First-principles data

glassy InGaZnO4, O atom (bonded to 1 Ga and 3 Zn at 1.92 to 2.06 Å), undefected host, quenched structure no. 6 / HSE06 on r2SCAN geometries (remark: such values missed their lab check; a learned potential made the glass) / quadrupole coupling C_Q of ¹⁷O: -1.06 MHz